First-principles data

SiSe in No. 36 / AMSET without the carriers' screening of phonons (r2SCAN's bands fitted to HSE06's, with spin-orbit coupling) / polar optical phonon (POP) fraction of intrinsic hole scattering at 600 K 94 % / p-type power factor anisotropy at 600 K (AMSET, best-axis peak over worst-axis value at the same doping) 38.7 / (S²σ)_max for hole doping along the highest-PF axis (AMSET, T = 600 K) 22.2 μW/(cm K²) / AMSET electrical conductivity at 600 K for a hole concentration of 10¹⁹ cm⁻³ 24 S/cm / μ_h (p = 10¹⁹ cm⁻³, 600 K, AMSET) 15 cm2/V·s
ZnInAsSe in R3m / AMSET without the carriers' screening of phonons (r2SCAN's bands fitted to HSE06's, with spin-orbit coupling) / polar optical phonon (POP) fraction of intrinsic hole scattering at 600 K 92 % / p-type power factor anisotropy at 600 K (AMSET, best-axis peak over worst-axis value at the same doping) 7.5 / (S²σ)_max for hole doping along the highest-PF axis (AMSET, T = 600 K) 15.3 μW/(cm K²) / AMSET electrical conductivity at 600 K for a hole concentration of 10¹⁹ cm⁻³ 62 S/cm / μ_h (p = 10¹⁹ cm⁻³, 600 K, AMSET) 39 cm2/V·s